DFT results

Q: What does r2SCAN+rVV10 give for a cubic NiAl(110)/hexagonal Hf(10-11) stack?
A: The W_sep is 3.74 J/m², the shortest film–substrate distance is 2.47 angstrom and the ΔΦ (NiAl relative to Hf) is 0.91 eV.

Q: What does r2SCAN+rVV10 give for a tetragonal AgInS2(103)/tetragonal CuInSe2(103) stack, coincidence cell 3?
A: The W_sep is 1.54 J/m², the shortest cross-interface distance d_min is 2.27 angstrom and the interfacial dipole is 0.60 eV.